formula & symmetry & system & functional & remark & ionization potential [eV] \\
\hline
tetragonal BeCdO2 & #122 & (110) face, 8.2 Å thick & r2SCAN meta-GGA & - & 6.0 \\
monoclinic SrIn2I4 & #12 & (100) face, 12.2 Å thick & DFT-LDA & - & 5.9 \\
Ag2HgSiSe4 & I-42m & (100) surface, 8.8 Å film & DFT (PBEsol) & - & 5.6 \\
tetragonal La2PdO2 & #139 & (101) face, 11.3 Å thick & HSEsol & - & 2.0 \\
tetragonal Cs2IrFCl5 & #107 & (100) face, 10.7 Å thick & r²SCAN+D3(BJ) & - & 6.2 \\
Ga2Al2BAs5 & R3m & (11-20) surface, 5.8 Å film & HISS & - & 5.3 \\
trigonal MgCd2Se3 & #164 & (10-10) face, 13.7 Å thick & HSE06 hybrid DFT & - & 6.2 \\
BaWO4 & P21/m & (001) surface, 14.6 Å film & r2SCAN meta-GGA & - & 6.5 \\
trigonal In2Ga2P3As & #156 & (11-20) face, 8.0 Å thick & DFT (PBEsol) & - & 5.3 \\
trigonal Pb3Se2Te & #164 & (11-20) face, 8.8 Å thick & r2SCAN meta-GGA & - & 4.9 \\
tetragonal Cs2SnCl3Br & #107 & (100) face, 8.2 Å thick & DFT (PBEsol) & - & 4.6 \\
MgRuO4 & - & (001) film, film thickness ca. 8 Å, Miller indices {101} in the underlying tetragonal lattice, S substitution at the outermost O positions & HSE06 hybrid DFT & doubtful & 6.8 \\
Cd2SnGeP4 & I-4 & (100) surface, 5.8 Å film & r2SCAN meta-GGA & - & 4.9 \\
monoclinic Sb6SSe3Te5 & #8 & sheet, 2L & DFT-LDA & doubtful & 5.2 \\
monoclinic Sr2ZrSnO6 & #14 & (010) face, 5.8 Å thick & DFT (PBEsol) & - & 5.1 \\
HfPt2S3Se3 & - & sheet & HSE12s & doubtful & 6.2 \\
V2MoO6 & P42/mnm & (101) surface, 8.1 Å film & vdW-DF-cx & - & 5.7 \\
monoclinic K2Cd3SnP4 & #8 & (010) face, 8.6 Å thick & optB88-vdW & - & 4.3 \\
MoSeTe & - & sheet & r2SCAN meta-GGA & - & 5.2 \\
ZrSe2I2 & - & P_{Se} (site 1 of 2) in a sheet, 1 in every 12 substituted & WC & doubtful & 5.3 \\
orthorhombic CdHg4S2Se3 & #44 & (100) face, 6.4 Å thick & DFT-LDA & - & 5.5 \\
monoclinic TeSe2 & #5 & sheet, 2L & r²SCAN+D3(BJ) & - & 5.4 \\
orthorhombic ordered MoS1.5Se0.5 & #26 & sheet, 4L & HSE06+D3 & doubtful & 6.2 \\
triclinic cupric tungstate & - & (110) face, 6.9 Å thick & HSE06 hybrid DFT & not the ground state & 7.9 \\